DFT results

Formula, Symmetry, Theory, Enthalpy of formation [eV per atom]
Ga₂Mn₅Si, "I4/mmm, #139", r2SCAN, -0.1